Calculated properties

loss of one H atom from adsorbed CH<sub>3</sub>OH to the Ru(0001) surface, leaving CH<sub>2</sub>OH* and H*, at a C<sub>2</sub>H<sub>5</sub> precoverage of 5.9 per nm², lateral cell area: 1.02 nm² | rev-vdW-DF2 (remark: the barrier may be too high, as the path starts above the reactants' lowest state) | d(C–H) at the transition state for the bond being cleaved: 1.59 Å | rigid-slab imaginary frequency at the first-order saddle point, given as a positive number: 815 1/cm | transition-state net Bader charge of the adsorbate: -0.18 e | change in forward activation energy on including zero-point energy: -0.16 eV
CH<sub>3</sub>OH* → CH<sub>2</sub>OH* + H* on Mo(110) precovered with 10.7 O/nm², lateral cell area: 1.12 nm² | rev-vdW-DF2 (remark: the layer has a lower arrangement that the search missed) | d(C–H) at the transition state for the bond being cleaved: 1.48 Å | rigid-slab imaginary frequency at the first-order saddle point, given as a positive number: 1029 1/cm | transition-state net Bader charge of the adsorbate: -0.23 e | change in forward activation energy on including zero-point energy: -0.16 eV
surface reaction HCOO_ads → CO<sub>2</sub>_ads + H_ads on single-crystal Rh(100) | rev-vdW-DF2 | d(C–H) at the transition state for the bond being cleaved: 1.47 Å | rigid-slab imaginary frequency at the first-order saddle point, given as a positive number: 620 1/cm | transition-state net Bader charge of the adsorbate: -0.76 e | change in forward activation energy on including zero-point energy: -0.17 eV
reaction Ni(EtCp)2* → Ni(cyclo[C(CHCH3)CHCHCHCH])(EtCp)* + H* on Ni/Si-terminated NiSi(111) precovered with 2.6 N(CH3)2 per nm², lateral cell area: 1.54 nm² | rev-vdW-DF2 | d(C–H) at the transition state for the bond being cleaved: 1.57 Å | rigid-slab imaginary frequency at the first-order saddle point, given as a positive number: 774 1/cm | transition-state net Bader charge of the adsorbate: -0.76 e | change in forward activation energy on including zero-point energy: -0.17 eV
reaction Ir(MeCp)(cod)* → Ir(cyclo[CCH2CH2CHCHCH2CH2CH])(MeCp)* + H* on Ir(211) precovered with 7.7 CO per nm², 1.82 nm² cell, cod: 1,5-cyclooctadiene | rev-vdW-DF2 | d(C–H) at the transition state for the bond being cleaved: 1.47 Å | rigid-slab imaginary frequency at the first-order saddle point, given as a positive number: 818 1/cm | transition-state net Bader charge of the adsorbate: 0.37 e | change in forward activation energy on including zero-point energy: -0.04 eV
formation of cyclo[CCHCHCHCH]* and H* from a chemisorbed Cp ligand on Pt(111) | rev-vdW-DF2 | d(C–H) at the transition state for the bond being cleaved: 1.68 Å | rigid-slab imaginary frequency at the first-order saddle point, given as a positive number: 812 1/cm | transition-state net Bader charge of the adsorbate: 0.11 e | change in forward activation energy on including zero-point energy: -0.17 eV